| crystal | symmetry | case | experiment | theory | result |
|---|---|---|---|---|---|
| AlGa2Mn3 | Cmmm, no. 65 | (100) face, t_film = 7.6 Å | - | WC | magnetic moment per atom 1.48 μB/atom |
| Hg2MgSeTe2 | Cm, no. 8 | (010) face, t_film = 6.8 Å | - | HSE06 | theoretical band gap 2.01 eV |
| CoWP2 | P63/mmc | Al substituting for Co, 1 in 8 | - | PBEsol | substitutional energy 1.84 eV |
| AsLa2Te | R-3m, no. 166 | neutral H in an interstitial position (H_i), supercell of 28 atoms | - | rMS-RPBEl | mean density of states in a window of roughly ±0.4 eV centred on E_F 0.373 states/eV per atom |
| HfS2 | Fd-3m | (001) surface, 10.2 Å film | - | HSE06 | conduction band minimum below the vacuum level 4.82 eV |
| ordered Ba0.25Ca0.75Se | P4/mmm, no. 123 | (110) face, t_film = 9.2 Å | - | EV93 | theoretical band gap 2.45 eV |
| AsB8P6Sb | Amm2, no. 38 | - | - | r2SCAN | formation energy -0.29 eV per atom |
| chalcopyrite CuAlSe2 | I-42d | Pt substituting for Cu, 1 in 8 | undoped CuAlSe2 (I-42d): band gap 2.67 eV (direct) | HSE06 | theoretical largest energy gap near the Fermi level 1.133 eV; theoretical E_LUMO − E_HOMO 0.000 eV; total spin magnetic moment of the cell 1 μ_B; maximum atom-resolved spin moment 0.499 μ_B |